First-principles data

the aqueous cleavage of the Al-O bond of AlF2(H2O)-OAl(OH)2(H2O) (a cluster model of Al2O3) by H2O2 (keeping its O-O bond), 3 further explicit waters, etchant at 1 mol/L, a path on which the metal first binds the new group | ωB97M-V/C-PCM//B3LYP-D4 (remark: this method missed its lab check; the change with temperature is unreliable; the metal has fewer neighbors than in many solids, so may react far more easily than its film; the metal may hold too few waters; ωB97M-V's barriers on metals are below measured ones; forms with a further bridge, which can be much lower, were left out) | decadic logarithm of the Eyring–Polanyi rate per bond in s⁻¹ at 80 °C with etchant at 1 mol dm⁻³: 4.6
the aqueous cleavage of the Si-O bond of Si(OH)3-OSi(OH)3 (a cluster model of SiO2) by OH⁻, 3 further explicit waters, etchant at 1 mol/L, associative path | r2SCAN-D4/SMD//B3LYP-D4 (remark: this method missed its lab check; the change with temperature is unreliable) | decadic logarithm of the Eyring–Polanyi rate per bond in s⁻¹ at 80 °C with etchant at 1 mol dm⁻³: 5.3
aqueous oxidation of the Si-H bond of Si(OSiH3)3-H (a cluster model of silicon's native oxide) by H2O2 with H3O⁺, stepwise oxidation mechanism, with 3 additional explicit waters, etchant as a preformed complex at 1 M | LC-ωPBE-D3(BJ)/SMD//B3LYP-D4 (remark: this method missed its lab check; the change with temperature is unreliable) | common logarithm of the transition-state theory (TST) rate per bond per second with 1 molar pre-associated etchant at 80 °C: -8.4
the aqueous oxidation of the Si-Ge bond of SiH3-GeH3 (a cluster model of SiGe) by H2O2, 3 further explicit waters, etchant at 1 mol/L, multistep oxidation | PBE0-D3(BJ)/SMD//B3LYP-D4 (remark: this method missed its lab check; the change with temperature is unreliable; ωB97M-V's barriers for Ge and SiGe are far above those from measured etch rates) | decadic logarithm of the Eyring–Polanyi rate per bond in s⁻¹ at 80 °C with etchant at 1 mol dm⁻³: -6.5
Si-C bond-breaking step in wet etching of low-k OSG (modeled by the Si(CH3)2(OH)-CH3 cluster) by aqueous F⁻, 3 additional explicit water molecules, 1 M etchant, direct pathway without adduct formation | DLPNO-CCSD(T)/CBS//B3LYP-D4 plus ωB97M-V/SMD solvation (remark: this method missed its lab check; the change with temperature is unreliable) | decadic logarithm of the Eyring–Polanyi rate per bond in s⁻¹ at 80 °C with etchant at 1 mol dm⁻³: -14.3
aqueous cleavage of the Si-C bond of Si(OH)3-C≡CH (a cluster model of a low-k film, as made or after a plasma) by HF, 3 extra explicit H2O, [etchant] = 1 M, associative pathway | PBE0-D3(BJ)/SMD//B3LYP-D4 (remark: this method missed its lab check; the change with temperature is unreliable) | decadic logarithm of the Eyring–Polanyi rate per bond in s⁻¹ at 80 °C with etchant at 1 mol dm⁻³: -0.9
attack of HF in water that splits the Ga–N bond of [Ga(OH)3–NH2]⁻ (an anionic cluster modeling GaN in an alkaline environment), 3 additional explicit water molecules, 1 M etchant, pathway in which the metal first binds the incoming group | ωB97M-V/C-PCM//B3LYP-D4 (remark: this method missed its lab check; the change with temperature is unreliable; the metal has fewer neighbors than in many solids, so may react far more easily than its film; the metal may hold too few waters; ωB97M-V's barriers on metals are below measured ones) | decadic logarithm of the Eyring–Polanyi rate per bond in s⁻¹ at 80 °C with etchant at 1 mol dm⁻³: 11.4
Mo–O bond cleavage in MoO2(OH)-OMoO2OH (a cluster model of MoO3) by HF2⁻ in aqueous solution, 3 additional explicit water molecules, 1 M etchant, pathway in which the metal first binds the incoming group | r2SCAN-D4/SMD//B3LYP-D4 (remark: this method missed its lab check; the change with temperature is unreliable; rough, as its top isn't a saddle; the metal has fewer neighbors than in many solids, so may react far more easily than its film; the metal may hold too few waters; ωB97M-V's barriers on metals are below measured ones; forms with a further bridge, which can be much lower, were left out) | decadic logarithm of the Eyring–Polanyi rate per bond in s⁻¹ at 80 °C with etchant at 1 mol dm⁻³: 8.2
the aqueous oxidation of the Si-H bond of Si(OH)2F-H by H2O2, 3 further explicit waters, etchant at 1 mol/L, multistep oxidation | ωB97M-V/C-PCM//B3LYP-D4 (remark: this method missed its lab check; the change with temperature is unreliable) | decadic logarithm of the Eyring–Polanyi rate per bond in s⁻¹ at 80 °C with etchant at 1 mol dm⁻³: -4.3
aqueous cleavage of the Si-O bond of Si(CH3)3-OSi(OH)3 (a cluster model of a silylated oxide or low-k film) by F⁻ with NH4⁺, explicit solvation by 3 extra waters, 1 molar etchant in preassociated form, associative channel | LC-ωPBE-D3(BJ)/SMD//B3LYP-D4 (remark: this method missed its lab check; the change with temperature is unreliable) | common logarithm of the transition-state theory (TST) rate per bond per second with 1 molar pre-associated etchant at 80 °C: -3.0
Si-H bond oxidation by H2O2 in water (SiGe cluster model Si(GeH3)(SiH3)2-H), 3 additional explicit water molecules, 1 M etchant, single-step oxidation | LC-ωPBE-D3(BJ)/SMD//B3LYP-D4 (remark: this method missed its lab check; the change with temperature is unreliable; B3LYP-D4 and ωB97M-V disagree, so the saddle may be misplaced) | decadic logarithm of the Eyring–Polanyi rate per bond in s⁻¹ at 80 °C with etchant at 1 mol dm⁻³: -18.8
Si–N bond cleavage in the silicon nitride cluster model Si(NHSiH3)2(OH)-NHSiH3 by F⁻ with NH4⁺ in aqueous solution, explicit solvation by 3 extra waters, 1 molar etchant in preassociated form, associative channel | ωB97M-V/C-PCM//B3LYP-D4 (remark: this method missed its lab check; the change with temperature is unreliable; a lower path may exist; ωB97M-V's Si-N barriers are far below those from measured etch rates) | common logarithm of the transition-state theory (TST) rate per bond per second with 1 molar pre-associated etchant at 80 °C: -2.1
aqueous cleavage of the Si-O bond of Si(CH3)3-OSi(OH)3 (a cluster model of a silylated oxide or low-k film) by HF, 3 extra explicit H2O, [etchant] = 1 M, associative pathway | DLPNO-CCSD(T)/CBS//B3LYP-D4 plus ωB97M-V/SMD solvation (remark: this method missed its lab check; the change with temperature is unreliable) | decadic logarithm of the Eyring–Polanyi rate per bond in s⁻¹ at 80 °C with etchant at 1 mol dm⁻³: -7.5
wet-etch step in which aqueous OH⁻ breaks the Ge-O bond of the SiGe oxide model Ge(OH)2F-OSiH3, 3 extra explicit H2O, [etchant] = 1 M, associative pathway | ωB97M-V/C-PCM//B3LYP-D4 (remark: this method missed its lab check; the change with temperature is unreliable) | decadic logarithm of the Eyring–Polanyi rate per bond in s⁻¹ at 80 °C with etchant at 1 mol dm⁻³: 5.1
W–O bond cleavage in WO2(OH)-OWO2OH (a cluster model of WO3) by OH⁻ in aqueous solution, 4 more waters included explicitly, 1 mol dm⁻³ etchant, proceeds by hydrolysis | r2SCAN-D4/SMD//B3LYP-D4 (remark: this method missed its lab check; the change with temperature is unreliable; the metal has fewer neighbors than in many solids, so may react far more easily than its film; the metal may hold too few waters; ωB97M-V's barriers on metals are below measured ones; forms with a further bridge, which can be much lower, were left out) | decadic logarithm of the Eyring–Polanyi rate per bond in s⁻¹ at 80 °C with etchant at 1 mol dm⁻³: 6.7
aqueous cleavage of the B-O bond of B(OH)2-OSi(OH)3 (a cluster model of borosilicate glass) by HF2⁻ with NH4⁺, explicit solvation by 3 extra waters, 1 molar etchant in preassociated form, associative channel | PBE0-D3(BJ)/SMD//B3LYP-D4 (remark: this method missed its lab check; the change with temperature is unreliable) | common logarithm of the transition-state theory (TST) rate per bond per second with 1 molar pre-associated etchant at 80 °C: 5.5
aqueous cleavage of the Ge-O bond of GeH(GeH3)2-OH (a cluster model of germanium) by F⁻, 3 extra explicit H2O, [etchant] = 1 M, associative pathway | ωB97M-V/C-PCM//B3LYP-D4 (remark: this method missed its lab check; the change with temperature is unreliable; rough, as its top isn't a saddle) | decadic logarithm of the Eyring–Polanyi rate per bond in s⁻¹ at 80 °C with etchant at 1 mol dm⁻³: -2.5
HF-induced splitting of the Si–N bond in a water-solvated silicon nitride cluster (Si(NH2)2F-NHSiH3), 3 extra explicit H2O, [etchant] = 1 M, associative pathway | ωB97M-V/C-PCM//B3LYP-D4 (remark: this method missed its lab check; the change with temperature is unreliable; probably overstates the barrier, as another protonated group would leave first; another path, with a much lower barrier, may be taken instead; ωB97M-V's Si-N barriers are far below those from measured etch rates) | decadic logarithm of the Eyring–Polanyi rate per bond in s⁻¹ at 80 °C with etchant at 1 mol dm⁻³: 4.2
aqueous oxidation of the Si-Si bond of Si(SiH3)F2-SiH3 (a cluster model of silicon) by H2O2 with F⁻, stepwise oxidation mechanism, with 3 additional explicit waters, etchant as a preformed complex at 1 M | DLPNO-CCSD(T)/CBS//B3LYP-D4 plus ωB97M-V/SMD solvation (remark: this method missed its lab check; the change with temperature is unreliable) | common logarithm of the transition-state theory (TST) rate per bond per second with 1 molar pre-associated etchant at 80 °C: 6.3
the aqueous cleavage of the Si-C bond of Si(OH)3-CH2SiH3 (a cluster model of SiC or SiCO) by HF2⁻, no further explicit waters, etchant at 1 mol/L, associative path | DLPNO-CCSD(T)/CBS//B3LYP-D4 plus ωB97M-V/SMD solvation (remark: this method missed its lab check; the change with temperature is unreliable; B3LYP-D4 and ωB97M-V disagree, so the saddle may be misplaced; with so few waters the separated reactants lie too high, so the etchant seems too reactive) | decadic logarithm of the Eyring–Polanyi rate per bond in s⁻¹ at 80 °C with etchant at 1 mol dm⁻³: -5.8
cleavage of the Si–H bond in the Si(GeH3)(OH)2–H cluster model of SiGe by OH⁻ in aqueous solution, 3 extra explicit H2O, [etchant] = 1 M, associative pathway | PBE0-D3(BJ)/SMD//B3LYP-D4 (remark: this method missed its lab check; the change with temperature is unreliable) | decadic logarithm of the Eyring–Polanyi rate per bond in s⁻¹ at 80 °C with etchant at 1 mol dm⁻³: 4.9
aqueous oxidation of the Si-H bond of Si(SiH3)(PH2)(OH)-H (a cluster model of silicon with phosphorus) by peracetic acid, 3 additional explicit water molecules, 1 M etchant, stepwise oxidation | ωB97M-V/C-PCM//B3LYP-D4 (remark: this method missed its lab check; the change with temperature is unreliable) | decadic logarithm of the Eyring–Polanyi rate per bond in s⁻¹ at 80 °C with etchant at 1 mol dm⁻³: -7.1
aqueous cleavage of the Al-F bond of AlF2(H2O)3-F by F⁻, 3 additional explicit water molecules, 1 M etchant, pathway in which the metal first binds the incoming group | LC-ωPBE-D3(BJ)/SMD//B3LYP-D4 (remark: this method missed its lab check; the change with temperature is unreliable; ωB97M-V's barriers on metals are below measured ones) | decadic logarithm of the Eyring–Polanyi rate per bond in s⁻¹ at 80 °C with etchant at 1 mol dm⁻³: 6.5
aqueous SiH(SiH3)2-H + HF2⁻ reaction (Si-H cleavage, Si cluster model), no further explicit waters, etchant at 1 mol/L, associative path | r2SCAN-D4/SMD//B3LYP-D4 (remark: this method missed its lab check; the change with temperature is unreliable; with so few waters the separated reactants lie too high, so the etchant seems too reactive) | decadic logarithm of the Eyring–Polanyi rate per bond in s⁻¹ at 80 °C with etchant at 1 mol dm⁻³: 0.3